{"compound": "ZrTiGe2", "space_group": "Amm2", "system": "-1.5% uniaxial strain along [100]", "method": "AM05", "density of states within about 0.2 eV of the Fermi level [states/eV per atom]": 0.457}
{"compound": "Zr₂Nb₃N₅", "space_group": "R3̄m, #166", "system": "at 20 GPa", "method": "PBE", "density of states within about 0.2 eV of the Fermi level [states/eV per atom]": 0.383}
{"compound": "ordered RuGe₀.₅Si₀.₅", "space_group": "P4/mmm, #123", "system": "+2% biaxial strain in the (110) plane", "method": "revTPSS", "density of states within about 0.2 eV of the Fermi level [states/eV per atom]": 0.171, "mean Fermi velocity [10⁵ m/s]": 7.479}
{"compound": "AgCo₃", "space_group": "Pm3̄m, #221", "system": "on the lattice of RhCo3", "method": "r2SCAN", "density of states within about 0.2 eV of the Fermi level [states/eV per atom]": 0.712, "mean Fermi velocity [10⁵ m/s]": 3.810, "spin polarisation near the Fermi level [%]": -68.07, "largest spin moment on one atom [μB]": 1.951}
{"compound": "rock salt zirconium(IV) carbide", "space_group": "Fm3̄m, #225", "method": "LDA", "density of states within about 0.2 eV of the Fermi level [states/eV per atom]": 0.151, "mean Fermi velocity [10⁵ m/s]": 5.631}
{"compound": "Lu₂AgTl", "space_group": "Fm3̄m, #225", "system": "at 4.5 GPa", "method": "PBEsol", "density of states within about 0.2 eV of the Fermi level [states/eV per atom]": 0.734, "mean Fermi velocity [10⁵ m/s]": 2.885}
{"compound": "AuCuSn₈", "space_group": "C222, #21", "system": "+1.5% shear strain between [100] and [001]", "method": "PBEsol", "remark": "doubtful", "density of states within about 0.2 eV of the Fermi level [states/eV per atom]": 0.455}
{"compound": "palladium", "system": "-2% biaxial strain in the (001) plane", "method": "AM05", "density of states within about 0.2 eV of the Fermi level [states/eV per atom]": 2.133, "mean Fermi velocity [10⁵ m/s]": 2.932}
{"compound": "NbWS4", "space_group": "P-6m2", "system": "+1% uniaxial strain along [11-20]", "method": "GFN1-xTB (tight binding)", "density of states within about 0.2 eV of the Fermi level [states/eV per atom]": 0.748, "energy relative to the unstrained cell [meV/atom]": 0.793, "uniaxial stress, positive in tension [GPa]": 1.367}
{"compound": "RuNiSi4", "space_group": "R-3m", "method": "LDA", "density of states within about 0.2 eV of the Fermi level [states/eV per atom]": 0.342}
{"compound": "magnesium dioxide", "space_group": "P4₂/mnm, #136", "method": "PBE", "density of states within about 0.2 eV of the Fermi level [states/eV per atom]": 1.644, "energy relative to the Pa-3 structure [meV/atom]": 840.0}
{"compound": "MnFe4", "space_group": "I4/mmm", "system": "-1% biaxial strain in the (001) plane", "method": "WC", "remark": "doubtful", "density of states within about 0.2 eV of the Fermi level [states/eV per atom]": 0.884, "spin polarisation near the Fermi level [%]": 10.90, "largest spin moment on one atom [μB]": 2.364}